First-principles data

compound  symmetry  system  functional  lowest photon energy hν with α ≥ 10 μm⁻¹ [eV]  optical reflectivity at a wavelength of 589 nm [%]  index of refraction n for 589 nm light  extinction coefficient at 589 nm  index of refraction n for 193 nm light  extinction coefficient at 193 nm
Ga2AlN2P  Imm2  -0.5% biaxial strain in the (010) plane  HSE06  3.906  20.37  2.645  0.020  2.976  1.899
cadmium niobium oxide (CdNb2O6)  C2/m, No. 12  (001) in-plane biaxial strain of -3.6%  LAK  4.706  14.36  2.220  0.000  2.258  1.425
C5N4  R3c  +1% biaxial strain in the (11-20) plane  r2SCAN+D3(BJ)  6.452  7.478  1.753  0.000  2.637  0.131
Bi3GaS3Te3  Pm, No. 6  -  GW (G0W0@r2SCAN)  2.156  42.56  4.721  0.386  0.932  1.869